Computed values

Formula & Case & Functional & Electronic density of states near the Fermi level (within about 0.2 eV) [states/eV per atom] & Average electron speed at the Fermi level [10⁵ m/s] \\
\hline
D03 Cu$_3$Al & +1% biaxial strain in the (111) plane & MGGAC & 0.259 & 12.15 \\